{"compound": "Ti4MnCo5", "space_group": "P4/mmm", "method": "DFT-PBEsol", "a [angstrom]": 2.935, "unit-cell edge length c [angstrom]": 14.44, "mass per unit volume [g/cm3]": 7.225, "mean nearest-neighbour distance [angstrom]": 2.521, "smallest interatomic separation [angstrom]": 2.496}
{"compound": "Pt9CuSn2", "space_group": "P4/mmm", "system": "Ir substituting for Pt (site 4 of 4), 1 in 18", "method": "DFT-r2SCAN", "a [angstrom]": 3.972, "unit-cell edge length c [angstrom]": 11.89, "mean dopant–neighbour distance over the 12 closest atoms [angstrom]": 2.778, "ΔV_atom/V_atom [%]": -0.285}
{"compound": "HfNb3CN2", "space_group": "C2", "system": "B substitutional on C (BC), 1 in 5", "method": "DFT-r2SCAN", "a [angstrom]": 6.315, "cell parameter along the b axis [angstrom]": 8.830, "unit-cell edge length c [angstrom]": 4.451, "mean dopant–neighbour distance over the 6 closest atoms [angstrom]": 2.236, "ΔV_atom/V_atom [%]": 0.601}
{"compound": "Ba2VPO7", "space_group": "Cm", "method": "DFT-HSE06", "a [angstrom]": 7.742, "cell parameter along the b axis [angstrom]": 10.18, "unit-cell edge length c [angstrom]": 4.990}